We ran PBEsol on HSE06 geometries on the point defect Pd_Al in α-Al2O3 (R-3c) (q = 0, S = 1/2, approximately C1 symmetry) and found that its total aluminum spin population is 0.01 electrons, its total oxygen spin population is 0.43 electrons and its total palladium spin population is 0.56 electrons. When Sc_Al-Ca_Al in wurtzite AlN (q = 0, S = 1/2, approximately C1 symmetry) is calculated with r2SCAN on HSE06 geometries, the total aluminum spin population is -0.01 electrons, the total calcium spin population is 0.05 electrons, the total nitrogen spin population is 0.96 electrons and the total scandium spin population is 0.00 electrons.